DFT results

Formula, Space group, System, Functional, Remark, Result
rock-salt lanthanum monoselenide, -, -, DFT (PBE), -, DOS near E_F (about ±0.2 eV) 0.642 states/eV per atom; average electron speed at the Fermi level 6.414 10⁵ m/s
MnCo3, "Pm-3m, no. 221", -, DFT (PBEsol), doubtful, DOS near E_F (about ±0.2 eV) 1.922 states/eV per atom; average electron speed at the Fermi level 2.176 10⁵ m/s
GaAlNAs, "R3m, no. 160", -, r2SCAN+rVV10, -, DOS near E_F (about ±0.2 eV) 0.129 states/eV per atom
TiSnS2Se2, "P2/m, no. 10", "nanosheet, layer number N = 1", DFT (PBEsol), -, DOS near E_F (about ±0.2 eV) 0.223 states/eV per atom
Ta2WMo2 (100), "C2/m, no. 12", 19.6 Å thick film, DFT (PBEsol), -, DOS near E_F (about ±0.2 eV) 0.657 states/eV per atom
ordered Hf0.5Ti0.5SSe, "Cm, no. 8", -, DFT (PBE), doubtful, DOS near E_F (about ±0.2 eV) 0.101 states/eV per atom
CoCu3Sn4 (10-10), "P-3m1, no. 164", 10.4 Å thick film, DFT (PBEsol), -, DOS near E_F (about ±0.2 eV) 0.569 states/eV per atom
orthorhombic PtSi, Pnma, "(100) surface, 11.2 Å film", optB88-vdW, -, DOS near E_F (about ±0.2 eV) 0.273 states/eV per atom